First-principles data

Calculations on AgCdAlTe3 (C2221) with r2SCAN yield a formation energy from the elements of -0.48 eV per atom. With r2SCAN, we obtain for Au4Pt2Zn (No. 139) a spin polarization of the current (negative for minority spin) of 0.00 %, a smallest principal value of the plasma frequency tensor of 7.50 eV, a maximum plasma frequency over all directions of 7.86 eV, a ρλ product of 9.6 10⁻¹⁶ Ω m², a minimum ρλ over the transport axes of 9.3 10⁻¹⁶ Ω m² and a ρ × λ (worst-case axis) of 10.0 10⁻¹⁶ Ω m². Calculations on Li2Hg (P6222) with r2SCAN, for the best-conducting or the mean polarisation yield a ħω_p of the lowest plasmon (most conductive polarisation or polarisation average) of 7.08 eV. With DD-RSH-CAM with spin-orbit coupling, we obtain for AlGaSb2 (No. 122) a theoretical band-gap energy of 1.25 eV. Calculations on BNbSi (No. 63) with r2SCAN yield a density ρ of 6.23 g cm⁻³, an energy above the convex hull of competing phases of 40 meV/atom and a density of states at the Fermi energy of 0.13 per eV per atom. With Boltzmann equation in PET-MAD, on a structure that the potential relaxed and DFT didn't, we obtain for Cs2SnTe3 (No. 64) (temperature: 300) a wave-like tunneling fraction of κ_L at room temperature from the Boltzmann transport equation with a machine learning potential of 30.49 %, a fraction of the scattering of heat-carrying phonons arising from four-phonon (4ph) processes at room temperature in a Boltzmann transport calculation with a machine learning interatomic potential (MLIP) of 11.2 %, a phonon mean free path at 50% cumulative lattice thermal conductivity at room temperature (BTE, machine-learning potential) of 9.9 nm, a κ_L along a at room temperature (MLIP, BTE) of 0.39 W/(m K), a bb component of the lattice thermal conductivity tensor at room temperature (BTE with MLIP force constants) of 0.30 W/(m K) and a c-axis lattice thermal conductivity at room temperature from the Boltzmann transport equation with a machine-learned potential of 0.33 W/(m K). Calculations on Li4In7AlGe4Sb4 (P3m1) with r2SCAN+rVV10 yield an incompressibility of 49 GPa. With Boltzmann equation in r2SCAN, we obtain for BeAl2SiN4 (I-42m) (temperature: 300, grain: 20) a direction-averaged lattice contribution to the thermal conductivity at room temperature from Boltzmann transport theory at the r2SCAN level of 107.39 W/(m K), a worst-direction phonon thermal conductivity k_ph at room temperature (Boltzmann transport, r2SCAN) of 101.61 W/(m K), a κ_L anisotropy (max/min) at room temperature from the r²SCAN phonon BTE of 1.17, a r2SCAN BTE mode-averaged phonon linewidth normalized by frequency at room temperature of 0.20 %, a fraction of the phonon thermal conductivity carried by interband tunneling at room temperature (r2SCAN BTE) of 0.00 % and an average lattice thermal conductivity at room temperature for a grain size of 20 nm (r2SCAN) of 20.2 W/(m K).